DFT results

When perovskite BaTiO3 with 5 Sn for Ti in 8 formula units (one quasi-random cell, stress-free, space group Amm2, pseudocubic axes a ≤ b ≤ c) is calculated with DFT-LDA (remark: not checked against measurements), the lattice parameter a is 4.019 Å, the b-axis length is 4.047 Å, the c is 4.047 Å, the unit-cell volume per formula unit (V/Z) is 65.81 Å3 and the mean interoctahedral B–X–B bond angle is 177.4 °.
We ran DFT-LDA on rutile TiO2 with 2 Al_Ti and 1 V_O per 16-f.u. cell (lowest arrangement found, (001) film clamped to the lattice of RuO2, space group Fmm2, the ideal rutile cell's axes a ≤ b) (remark: not checked against measurements; the rutile cell can't hold a distortion that may lower it) and found that its lattice parameter a is 4.430 Å, its b-axis length is 4.430 Å, its c is 2.961 Å, its unit-cell volume per formula unit (V/Z) is 29.06 Å3 and its maximum lattice angle deviation from 90° is 1.1 °.
When rutile TiO2 with 2 Al for Ti and 1 O vacancy in 8 formula units (lowest arrangement found, (110) film strained 50% of the way to the lattice of IrO2, space group Cm, the ideal rutile cell's axes a ≤ b) is calculated with r²SCAN+rVV10 (remark: not checked against measurements), the lattice parameter a is 4.491 Å, the b-axis length is 4.491 Å, the c is 3.058 Å, the unit-cell volume per formula unit (V/Z) is 30.82 Å3 and the maximum lattice angle deviation from 90° is 1.4 °.
We ran DFT (PBEsol) on cubic rocksalt (B1) AlN with 8.33% erbium substitution on the cation sublattice (stress-free, one quasi-random Al44Er4N48 cell) (remark: not checked against measurements) and found that its lattice parameter a is 4.135 Å.
When a rock-salt MgO supercell with 2 of its 16 Mg atoms replaced by Be (one quasi-random cell, stress-free, space group Cm, pseudocubic axes a ≤ b ≤ c) is calculated with DFT (PBEsol) (remark: not checked against measurements), the lattice parameter a is 4.185 Å, the b-axis length is 4.185 Å, the c is 4.199 Å, the unit-cell volume per formula unit (V/Z) is 18.38 Å3 and the maximum lattice angle deviation from 90° is 0.6 °.
We ran DFT-LDA on perovskite CaTiO3 with 1 Y and 1 Nb both substituting for Ti per 8 formula units (lowest arrangement found, stress-free, space group P1, pseudocubic axes a ≤ b ≤ c) (remark: not checked against measurements) and found that its lattice parameter a is 3.818 Å, its b-axis length is 3.820 Å, its c is 3.834 Å, its unit-cell volume per formula unit (V/Z) is 55.89 Å3, its mean interoctahedral B–X–B bond angle is 149.7 ° and its maximum lattice angle deviation from 90° is 1.6 °.
We ran DFT-LDA on polar orthorhombic (Pca21) ZrO2 ((011) film at -2% biaxial strain) (remark: not checked against measurements) and found that its lattice parameter a is 5.109 Å, its b-axis lattice constant is 5.025 Å and its lattice parameter c is 5.023 Å.
We ran r²SCAN+rVV10 on layered hexagonal (held flat) AlN with Li on 4.17% of the cation sites and V on 4.17% of the cation sites (stress-free, one quasi-random Al44Li2V2N48 cell) (remark: not checked against measurements) and found that its lattice parameter a is 3.292 Å and its lattice parameter c is 4.148 Å.
We ran r²SCAN+rVV10 on wurtzite AlN with Zn on 25% of the cation sites and Si on 25% of the cation sites (stress-free, one quasi-random Al24Zn12Si12N48 cell) (remark: not checked against measurements) and found that its lattice parameter a is 3.095 Å and its lattice parameter c is 5.005 Å.
We ran DFT-LDA on wz-Al0.75Sc0.25N with a cation-site B concentration of 8.33% ((0001) film at -3% biaxial strain, one quasi-random Al32Sc12B4N48 cell) (remark: not checked against measurements) and found that its lattice parameter a is 3.091 Å and its lattice parameter c is 5.051 Å.
We ran DFT-LDA on B-substituted Ga0.75Sc0.25N in the layered hexagonal phase, kept flat, with B at 8.33% cation-site occupancy (stress-free, one quasi-random Ga32Sc12B4N48 cell) (remark: not checked against measurements) and found that its lattice parameter a is 3.308 Å and its lattice parameter c is 4.668 Å.
We ran HSE06 hybrid DFT on Sc,F-codoped polar orthorhombic ZrO2 (Pca2₁) with Sc on 12.5% of cation sites and F on 6.25% of anion sites (stress-free, one quasi-random Zr28Sc4O60F4 cell) (remark: not checked against measurements) and found that its lattice parameter a is 5.263 Å, its b-axis lattice constant is 5.054 Å and its lattice parameter c is 5.093 Å.
When the Li-Ir-In compound Li2IrIn (F-43m, no. 216) is calculated with RPBE, the lattice parameter a is 6.3746 Å.
When wurtzite AlN alloyed with Mg and Si at 8.33% and 8.33% of the cation sites, respectively ((0001) film at +1% biaxial strain, one quasi-random Al40Mg4Si4N48 cell) is calculated with r2SCAN meta-GGA (remark: not checked against measurements), the lattice parameter a is 3.144 Å and the lattice parameter c is 4.961 Å.
When Sc5Ge3 (scandium germanide) (P63/mcm, no. 193) is calculated with r2SCAN meta-GGA, the lattice parameter a is 7.936 Å and the c is 5.903 Å. Experimentally, Sc5Ge3 (P63/mcm) has a = 7.94, c = 5.88 Å (hexagonal).
We ran DFT-LDA on HfO2, polar orthorhombic phase (Pca21) ((111) film at 0% biaxial strain) (remark: not checked against measurements) and found that its lattice parameter a is 5.183 Å, its b-axis lattice constant is 4.977 Å and its lattice parameter c is 4.997 Å.